{"compound": "monoclinic ordered ScIn₀.₅Al₀.₅O₃", "space_group": "Cm", "system": "fixed Sc₂GaAlO₆ cell", "method": "PBE", "calculated band gap [eV]": 3.00}
{"compound": "monoclinic TiGe₂O₆", "space_group": "C2", "system": "(010) in-plane biaxial strain of -3%", "method": "SevenNet-l3i5 (machine-learned potential)", "energy relative to the unstrained cell [meV/atom]": 5.137, "mean in-plane stress, positive in tension [GPa]": -1.691}
{"compound": "tetragonal InBN₂", "space_group": "P4̄m2", "method": "r2SCAN+D3(BJ)", "remark": "without LO-TO splitting", "highest zone-center phonon [cm⁻¹]": 900}
{"compound": "monoclinic ordered W₀.₅Mo₁.₅N", "space_group": "C2/m", "system": "(010) in-plane biaxial strain of -2%", "method": "r²SCAN", "longest distance from N to its first shell of neighbours [Å]": 2.150, "strain normal to the (010) plane [%]": 1.377}